Simulation summary

Calculations on CaRh2PdB [P4/mmm] with r2SCAN yield a computed band gap of 0.0 eV. With HSE06, we obtain for CrCo3As4 [Pm] a computed band gap of 0.0 eV. Calculations on Na3Eu(PO4)2 [C2/m] with HSE06 yield a computed band gap of 2.9 eV. Calculations on Hf3CoNi2Al3 [P-62m] with r2SCAN yield a computed band gap of 0.0 eV. Calculations on Tl3Bi2SbSe6 [C2/m] with HSE06 yield a computed band gap of 0.3 eV. Calculations on C8H5F3O2 [P21/c] with r2SCAN+rVV10 yield a computed band gap of 3.7 eV. Calculations on FeSi64 [P-43m] with HSE06 yield a computed band gap of 0.8 eV. Calculations on C15 YbIr2 with HSE06 yield a computed band gap of 0.0 eV.